First-principles data

ZnFeP₂O₇ [P-1] was studied in r2SCAN+U, where its electron density of states mass equals 0.71 m_e, its effective density of conduction states at 300 K equals 1.5e+19 per cm³, its distance to the next conduction band of its spin equals 0.16 eV, its hole density of states mass equals 31 m_e, its effective density of valence states at 300 K equals 4.3e+21 per cm³ and its distance to the next valence band of its spin equals 0.01 eV. Within DFT (r2SCAN), LaIn8 [I4/mmm] is found to have a computed band gap of 0.00 eV. Within r2SCAN+rVV10 shifted to the HSE06 gap, C₁₄H₁₀ClN₃S₂ [P2₁] is found to have a refractive index at long wavelengths of 1.87, an electronic permittivity of 3.50, a refractive index at 589 nm of 1.94, a birefringence at long wavelengths of 0.184, a birefringence at 589 nm of 0.210 and a Abbe number of 18. BaPd₂In [R-3m] was studied in DFT (r2SCAN), where its mean Bader charge (Ba) equals 1.27 e, its mean Bader charge (Pd) equals -0.77 e and its mean Bader charge (In) equals 0.27 e. FeRh₂Ir₉ [P4/mmm] was studied in DFT (r2SCAN), where its electrons per atom (filled shells, Fe 3d) equals 6.5, its band centre from the Fermi level (filled shells, Fe 3d) equals -3.56 eV, its electrons per atom (filled shells, Rh 4d) equals 8.1, its band centre from the Fermi level (filled shells, Rh 4d) equals -3.60 eV, its electrons per atom (filled shells, Ir 5d) equals 7.9 and its band centre from the Fermi level (filled shells, Ir 5d) equals -3.74 eV. Y5SiSe4 [I4/m] was studied in DFT (r2SCAN), where its interband ε2 (0.5 eV) equals 14, its interband ε2 (0.75 eV) equals 5.8, its interband ε2 (1 eV) equals 3.5, its interband ε2 (1.25 eV) equals 2.2, its interband ε2 (1.5 eV) equals 1.6 and its interband ε2 (2 eV) equals 3.3. Within r2SCAN+rVV10, CsCuAl₂Br₈ [P-3] is found to have a mean electron mass of 0.37 electron masses. ZnMnTi₂O₆ [R3] was studied in r2SCAN+U, where its net moment equals 0.00 μB per atom. LaRuIr₂Al₄ [R-3m] was studied in DFT (r2SCAN), where its bulk modulus equals 131 GPa. Within r2SCAN+U, AgCoF3 [C2/m] is found to have a mean spins with what they induce (Co) of 3 μB. Within DFT (r2SCAN), WFe4Pt [F-43m] is found to have a permittivity at 633 nm (ε1) of 1.5 and a permittivity at 633 nm (ε2) of 29. Within r2SCAN+U, Fr₂LiCr₃F₁₂ [R-3m] is found to have an electron density of states mass of 6.5 m_e, an effective density of conduction states at 300 K of 4.2e+20 per cm³, a distance to the next conduction band of its spin of 0.00 eV, a distance to the conduction bottom of the other spin of 1.01 eV, a hole mass of 16 m_e and a hole density of states mass of 20 m_e. Co₂IrAl₄ [R-3m] was studied in DFT (r2SCAN), where its states at Fermi level with spin-orbit coupling equals 0.59 per eV per atom and its cohesive energy with spin-orbit coupling equals 4.83 eV/atom. Within DFT (r2SCAN), Rb₃Y₂PuO₆ [C2/m] is found to have an electron mass (along b) of 0.67 m_e, an electron mass (at 8° from [10−1]) of 0.72 m_e and an electron mass (along [101]) of 0.88 m_e. C10H19Cl2N5O2 [P21] was studied in r2SCAN+rVV10, where its mean Bader basin volume (C) equals 8.0 Å³, its mean Bader basin volume (H) equals 4.9 Å³, its mean Bader basin volume (O) equals 18.2 Å³, its mean Bader basin volume (N) equals 14.0 Å³ and its mean Bader basin volume (Cl) equals 34.4 Å³. Ti3Rh2Cu [Cmmm] was studied in DFT (r2SCAN), where its shear modulus equals 46.3 GPa, its Young's modulus equals 128 GPa, its Poisson ratio equals 0.38, its density equals 7.84 g/cm³, its hydrostatic bulk modulus equals 185 GPa and its universal anisotropy index equals 1.5. Hf4CoGa [P4/mcc] was studied in DFT (r2SCAN), where its nearest neighbours (Hf–Co) equals 2.67 Å and its nearest neighbours (Ga–Ga) equals 2.70 Å. Within DFT (r2SCAN), ZrNiZn₂ [Pmmn] is found to have an energy of formation of -0.35 eV per atom. As measured, CuBr (F-43m) has an electron mass of 0.21 m_e (zinc blende). gamma-CuBr [F-43m] was studied in DFT (r2SCAN), where its mean electron mass equals 0.21 electron masses. Bi₂₅VO₄₀ [C2] was studied in r2SCAN+SOC, where its valence spin splitting equals 6 meV, its conduction spin splitting equals 150 meV and its conduction spin splitting coefficient α equals 0.60 eV Å. W₂RhIr₉ [P4/mmm] was studied in DFT (r2SCAN), where its unscreened plasma energy of free electrons equals 5.18 eV, its least unscreened plasma energy over polarisations equals 3.72 eV, its plasmonic quality −ε1/ε2 at 633 nm equals 0.22, its sunlight absorbed by an opaque piece equals 29 %, its daylight through a 10 nm film equals 10 % and its width of hyperbolic range equals 0.00 eV. Rb₄CuHg₃F₁₂ [I4/mmm] was studied in r2SCAN+U, where its field gradient Vzz (Rb) equals -2.11 ×10²¹ V/m², its field gradient's asymmetry (Rb) equals 0.04, its quadrupole coupling size (Rb) equals 6.83 MHz, its highest NQR line (Rb) equals 3.41 MHz, its field gradient Vzz (Cu) equals -22.9 ×10²¹ V/m² and its field gradient's asymmetry (Cu) equals 0.00. Within r2SCAN+rVV10, the 119Sn Mössbauer parameters of InSnBi₂ [Fm-3m] is found to have an isomer shift against CaSnO3 or SnO2 (Sn) of 3.00 mm/s and a quadrupole splitting (Sn) of 0.00 mm/s. ZrZnIn₂ [P4/mmm] was studied in DFT (r2SCAN), where its shear modulus equals 57.3 GPa, its Young's modulus equals 143 GPa, its Poisson ratio equals 0.25, its density equals 8.02 g/cm³, its hydrostatic bulk modulus equals 94.1 GPa and its universal anisotropy index equals 0.00.